Computed values

Q: What does r2SCAN meta-GGA give for a Te-vacancy complex (Te_Si–V_Si) in diamond cubic silicon (space group Fd-3m, No. 227) (charge -2) (remark: such values missed their lab check; one k-point can split like atoms by about 0.3 eV; the frozen core may make Si's shifts 10 to 20% too large)?
A: The initial-state Si 2p binding-energy shift from the perfect crystal (mean over 6 atoms 2.9 Å from the defect's centre) is -0.70 eV, the initial-state Si 2p binding-energy shift from the perfect crystal (mean over 3 atoms 4.0 Å from the defect's centre) is -0.58 eV and the initial-state Si 2p binding-energy shift from the perfect crystal (mean over 6 atoms 4.8 Å from the defect's centre) is -0.44 eV.

Q: What does r2SCAN meta-GGA give for a defect pair of a Si-site vacancy and the H interstitial (V_Si–H_i) in zinc-blende SiGe (an ordered alloy, charge +1) (remark: such values missed their lab check; one k-point can split like atoms by about 0.3 eV; the frozen core may make Si's shifts 10 to 20% too large)?
A: The initial-state Si 2p binding-energy shift from the perfect crystal (mean over 3 atoms 3.6 Å from the defect's centre) is 0.08 eV, the initial-state Si 2p binding-energy shift from the perfect crystal (mean over 6 atoms 3.9 Å from the defect's centre) is 0.25 eV and the initial-state Si 2p binding-energy shift from the perfect crystal (mean over 2 atoms 4.4 Å from the defect's centre) is 0.12 eV.

Q: What does r2SCAN meta-GGA give for a defect pair of S substituting for O and the F interstitial (S_O–F_i) in low quartz (silica) (charge -1) (remark: such values missed their lab check; the frozen core may make Si's shifts 10 to 20% too large)?
A: The initial-state Si 2p binding-energy shift from the perfect crystal (one atom 0.3 Å from the defect's centre) is -1.04 eV, the initial-state Si 2p binding-energy shift from the perfect crystal (one atom 3.0 Å from the defect's centre) is -1.02 eV, the initial-state Si 2p binding-energy shift from the perfect crystal (one atom 3.1 Å from the defect's centre) is -0.96 eV, the initial-state Si 2p binding-energy shift from the perfect crystal (one atom 3.2 Å from the defect's centre) is -1.01 eV, the initial-state Si 2p binding-energy shift from the perfect crystal (one atom 3.5 Å from the defect's centre) is -1.23 eV and the initial-state Si 2p binding-energy shift from the perfect crystal (one atom 4.2 Å from the defect's centre) is -0.71 eV.

Q: What does r2SCAN meta-GGA give for a defect pair of B substituting for C and O substituting for C (B_C–O_C) in 4H-silicon carbide (4H polytype, charge +1, on the C site with 4 Si at 1.89 Å and the C site with 4 Si at 1.88 to 1.90 Å) (remark: such values missed their lab check; the frozen core may make Si's shifts 10 to 20% too large)?
A: The initial-state Si 2p binding-energy shift from the perfect crystal (one atom 1.3 Å from the defect's centre) is 0.50 eV, the initial-state Si 2p binding-energy shift from the perfect crystal (one atom 2.1 Å from the defect's centre) is 1.45 eV, the initial-state Si 2p binding-energy shift from the perfect crystal (mean over 2 atoms 2.5 Å from the defect's centre) is -0.30 eV, the initial-state Si 2p binding-energy shift from the perfect crystal (mean over 2 atoms 3.0 Å from the defect's centre) is 1.41 eV and the initial-state Si 2p binding-energy shift from the perfect crystal (one atom 3.4 Å from the defect's centre) is -0.15 eV.

Q: What does r2SCAN meta-GGA give for Tc on Si's site in β-Si3N4 (space group P63/m) (charge -1) (remark: such values missed their lab check; the frozen core may make Si's shifts 10 to 20% too large)?
A: The initial-state Si 2p binding-energy shift from the perfect crystal (one atom 2.8 Å from the defect's centre) is -0.56 eV, the initial-state Si 2p binding-energy shift from the perfect crystal (mean over 2 atoms 3.0 Å from the defect's centre, the lower in value of 2 sorts there) is -0.92 eV, the initial-state Si 2p binding-energy shift from the perfect crystal (mean over 2 atoms 3.0 Å from the defect's centre, the higher in value of 2 sorts there) is -0.82 eV, the initial-state Si 2p binding-energy shift from the perfect crystal (one atom 3.1 Å from the defect's centre) is -0.65 eV and the initial-state Si 2p binding-energy shift from the perfect crystal (mean over 2 atoms 3.3 Å from the defect's centre) is -0.80 eV.

Task: estimate the r2SCAN meta-GGA result for a defect pair of B substituting for Si and an O-site vacancy (B_Si–V_O) in sinoite (disilicon dinitride oxide) (charge +1) (remark: such values missed their lab check; the frozen core may make Si's shifts 10 to 20% too large).
Answer: initial-state Si 2p binding-energy shift from the perfect crystal (one atom 3.4 Å from the defect's centre) 0.35 eV, initial-state Si 2p binding-energy shift from the perfect crystal (one atom 4.0 Å from the defect's centre) 0.85 eV, initial-state Si 2p binding-energy shift from the perfect crystal (one atom 4.1 Å from the defect's centre) 0.84 eV, initial-state Si 2p binding-energy shift from the perfect crystal (one atom 4.7 Å from the defect's centre) 0.83 eV and initial-state Si 2p binding-energy shift from the perfect crystal (one atom 4.8 Å from the defect's centre) 0.85 eV